First-principles data

Task: estimate the MACE-MPA-0 (machine-learned potential) result for Ag8As in I4/mmm, tetragonal.
Answer: Voigt–Reuss–Hill shear modulus 22.35 GPa, aggregate Young's modulus Y (VRH) 61.46 GPa, single-crystal elastic constant C11 119.8 GPa, single-crystal elastic constant C12 51.43 GPa, single-crystal elastic constant C13 74.15 GPa and single-crystal elastic constant C33 97.95 GPa

Task: estimate the SevenNet-l3i5 (machine-learned potential) result for CaLaZn in I4mm, tetragonal.
Answer: Voigt–Reuss–Hill shear modulus 10.04 GPa, aggregate Young's modulus Y (VRH) 26.18 GPa, single-crystal elastic constant C11 43.20 GPa, single-crystal elastic constant C12 20.49 GPa, single-crystal elastic constant C13 18.09 GPa and single-crystal elastic constant C33 20.19 GPa

Q: What does PET-OMAD-S (machine-learned potential) give for Au6AgIn2 in P42/mnm, tetragonal?
A: The Voigt–Reuss–Hill shear modulus is 19.09 GPa, the aggregate Young's modulus Y (VRH) is 54.48 GPa, the single-crystal elastic constant C11 is 151.8 GPa, the single-crystal elastic constant C12 is 109.3 GPa, the single-crystal elastic constant C13 is 112.7 GPa and the single-crystal elastic constant C33 is 144.2 GPa.

Q: What does PET-OMAD-S (machine-learned potential) give for Nb2CSi in P63/mmc, hexagonal?
A: The Voigt–Reuss–Hill shear modulus is 104.5 GPa, the aggregate Young's modulus Y (VRH) is 266.6 GPa, the single-crystal elastic constant C11 is 286.6 GPa, the single-crystal elastic constant C12 is 126.2 GPa, the single-crystal elastic constant C13 is 163.8 GPa and the single-crystal elastic constant C33 is 310.8 GPa.

Q: What does PET-OMat-S (machine-learned potential) give for Ga4Al3P7 in I-4m2, tetragonal?
A: The Voigt–Reuss–Hill shear modulus is 48.68 GPa, the aggregate Young's modulus Y (VRH) is 120.8 GPa, the single-crystal elastic constant C11 is 151.4 GPa, the single-crystal elastic constant C12 is 26.99 GPa, the single-crystal elastic constant C13 is 55.01 GPa and the single-crystal elastic constant C33 is 122.8 GPa.

Q: What does PET-OMat-S (machine-learned potential) give for In4FeRu3Ga4 in Imm2, orthorhombic?
A: The Voigt–Reuss–Hill shear modulus is 32.37 GPa, the aggregate Young's modulus Y (VRH) is 85.90 GPa, the max. Γ phonon freq. (computed cell) is 246.8 cm⁻¹, the ν (Hill average) is 0.327, the isotropic aggregate VP is 3.774 km s⁻¹ and the transverse acoustic velocity vT in polycrystalline form is 1.914 km s⁻¹.

Task: estimate the PET-OMAD-S (machine-learned potential) result for CaInAs in P4/nmm, tetragonal.
Answer: Voigt–Reuss–Hill shear modulus 19.08 GPa, aggregate Young's modulus Y (VRH) 49.09 GPa, single-crystal elastic constant C11 61.32 GPa, single-crystal elastic constant C12 47.84 GPa, single-crystal elastic constant C13 12.76 GPa and single-crystal elastic constant C33 77.21 GPa

Task: estimate the PBEsol result for Zn2CdO3 in Cmc21, orthorhombic.
Answer: Voigt–Reuss–Hill shear modulus 30.62 GPa, aggregate Young's modulus Y (VRH) 85.20 GPa, mixing enthalpy with respect to P63mc ZnO and P63mc CdO -0.404 meV per atom, ν (Hill average) 0.392, isotropic aggregate VP 5.269 km s⁻¹ and transverse acoustic velocity vT in polycrystalline form 2.225 km s⁻¹

Q: What does MACE-MPA-0 (machine-learned potential) give for Fe5SiGe2 in I4/mmm?
A: The Voigt–Reuss–Hill shear modulus is 86.61 GPa, the aggregate Young's modulus Y (VRH) is 225.0 GPa, the max. Γ phonon freq. (computed cell) is 303.3 cm⁻¹, the mixing enthalpy with respect to Im-3m Fe5Si3 and Im-3m Fe5Ge3 is 18.45 meV per atom, the ν (Hill average) is 0.299 and the isotropic aggregate VP is 6.091 km s⁻¹.

Q: What does PET-OMat-S (machine-learned potential) give for La3Fe2N3P2 in I4/mmm, tetragonal?
A: The Voigt–Reuss–Hill shear modulus is 83.52 GPa, the aggregate Young's modulus Y (VRH) is 210.6 GPa, the single-crystal elastic constant C11 is 240.2 GPa, the single-crystal elastic constant C12 is 96.28 GPa, the single-crystal elastic constant C13 is 90.64 GPa and the single-crystal elastic constant C33 is 286.6 GPa.

Task: estimate the PET-MAD-S 1.6 (machine-learned potential) result for Hf4Zr4MoW3Ir4 in P-43m.
Answer: Voigt–Reuss–Hill shear modulus 63.02 GPa, aggregate Young's modulus Y (VRH) 167.2 GPa, max. Γ phonon freq. (computed cell) 222.6 cm⁻¹, mixing enthalpy with respect to F-43m HfZrMoIr and F-43m HfZrWIr 0.201 meV per atom, ν (Hill average) 0.327 and isotropic aggregate VP 4.110 km s⁻¹

Task: estimate the SevenNet-l3i5 (machine-learned potential) result for Ag4Cu5 in P3m1, trigonal.
Answer: Voigt–Reuss–Hill shear modulus 30.33 GPa, aggregate Young's modulus Y (VRH) 83.53 GPa, single-crystal elastic constant C11 170.1 GPa, single-crystal elastic constant C12 99.28 GPa, single-crystal elastic constant C13 77.90 GPa and single-crystal elastic constant C33 170.8 GPa

Q: What does PET-OMat-S (machine-learned potential) give for RuPt7Al8 in Pm-3m, cubic?
A: The Voigt–Reuss–Hill shear modulus is 34.97 GPa, the aggregate Young's modulus Y (VRH) is 98.76 GPa, the single-crystal elastic constant C11 is 197.6 GPa, the single-crystal elastic constant C12 is 181.4 GPa, the single-crystal elastic constant C44 is 81.78 GPa and the max. Γ phonon freq. (computed cell) is 350.4 cm⁻¹.

Q: What does PBEsol give for Ti2HgBr4 in C2/m?
A: The Voigt–Reuss–Hill shear modulus is 9.68 GPa, the aggregate Young's modulus Y (VRH) is 23.83 GPa, the ν (Hill average) is 0.232, the isotropic aggregate VP is 2.302 km s⁻¹ and the transverse acoustic velocity vT in polycrystalline form is 1.360 km s⁻¹.

Task: estimate the HSE06 result for BaSr2CaSb2O in I4mm, tetragonal.
Answer: Voigt–Reuss–Hill shear modulus 23.95 GPa, aggregate Young's modulus Y (VRH) 58.86 GPa, single-crystal elastic constant C11 81.23 GPa, single-crystal elastic constant C12 21.86 GPa, single-crystal elastic constant C13 21.36 GPa and single-crystal elastic constant C33 45.59 GPa

Task: estimate the MACE-MPA-0 (machine-learned potential) result for CaPd4P2 in P42/mnm, tetragonal.
Answer: Voigt–Reuss–Hill shear modulus 34.06 GPa, aggregate Young's modulus Y (VRH) 93.16 GPa, single-crystal elastic constant C11 160.6 GPa, single-crystal elastic constant C12 99.54 GPa, single-crystal elastic constant C13 98.34 GPa and single-crystal elastic constant C33 143.9 GPa

Task: estimate the PET-OMat-S (machine-learned potential) result for La2InGa in P4/mmm, tetragonal.
Answer: Voigt–Reuss–Hill shear modulus 19.60 GPa, aggregate Young's modulus Y (VRH) 51.83 GPa, single-crystal elastic constant C11 59.26 GPa, single-crystal elastic constant C12 42.51 GPa, single-crystal elastic constant C13 43.16 GPa and single-crystal elastic constant C33 60.68 GPa

Task: estimate the PET-OMAD-S (machine-learned potential) result for Ti4GaGeN2 in P-6m2, hexagonal.
Answer: Voigt–Reuss–Hill shear modulus 97.47 GPa, aggregate Young's modulus Y (VRH) 242.0 GPa, single-crystal elastic constant C11 264.8 GPa, single-crystal elastic constant C12 88.45 GPa, single-crystal elastic constant C13 106.8 GPa and single-crystal elastic constant C33 270.5 GPa

Task: estimate the MACE-MPA-0 (machine-learned potential) result for Ca3Y3P3Te2S in Cm, monoclinic.
Answer: Voigt–Reuss–Hill shear modulus 38.20 GPa, aggregate Young's modulus Y (VRH) 92.86 GPa, max. Γ phonon freq. (computed cell) 255.2 cm⁻¹, mixing enthalpy with respect to R3m CaYPTe and R3m CaYPS 22.62 meV per atom, ν (Hill average) 0.215 and isotropic aggregate VP 5.086 km s⁻¹

Task: estimate the PET-OMat-S (machine-learned potential) result for TiTa2Ru6Al3 in P-3m1, trigonal.
Answer: Voigt–Reuss–Hill shear modulus 107.4 GPa, aggregate Young's modulus Y (VRH) 277.5 GPa, single-crystal elastic constant C11 364.8 GPa, single-crystal elastic constant C12 150.2 GPa, single-crystal elastic constant C13 150.4 GPa and single-crystal elastic constant C33 365.2 GPa

Q: What does EAM (force field) give for PdPt2Ni5 in Cmmm, orthorhombic?
A: The Voigt–Reuss–Hill shear modulus is 56.43 GPa, the aggregate Young's modulus Y (VRH) is 154.7 GPa, the max. Γ phonon freq. (computed cell) is 272.4 cm⁻¹, the mixing enthalpy with respect to Cmmm Pt3Ni5 and Cmmm Pd3Ni5 is 16.78 meV per atom, the ν (Hill average) is 0.371 and the isotropic aggregate VP is 4.507 km s⁻¹.

Task: estimate the PET-MAD-S 1.6 (machine-learned potential) result for CsRbS2 in Imm2, orthorhombic.
Answer: Voigt–Reuss–Hill shear modulus 5.25 GPa, aggregate Young's modulus Y (VRH) 14.08 GPa and ν (Hill average) 0.342

Q: What does EAM (force field) give for NiCuAl3 in P3m1, trigonal?
A: The Voigt–Reuss–Hill shear modulus is 10.82 GPa, the aggregate Young's modulus Y (VRH) is 31.19 GPa, the single-crystal elastic constant C11 is 105.0 GPa, the single-crystal elastic constant C12 is 98.57 GPa, the single-crystal elastic constant C13 is 64.32 GPa and the single-crystal elastic constant C33 is 125.5 GPa.

Task: estimate the MACE-MPA-0 (machine-learned potential) result for SrBi2HfS4O2 in P1, triclinic.
Answer: Voigt–Reuss–Hill shear modulus 15.89 GPa, aggregate Young's modulus Y (VRH) 41.14 GPa, max. Γ phonon freq. (computed cell) 567.6 cm⁻¹, mixing enthalpy with respect to R3 SrBi2HfO6 and R3 SrBi2HfS6 -10.53 meV per atom, ν (Hill average) 0.295 and isotropic aggregate VP 3.073 km s⁻¹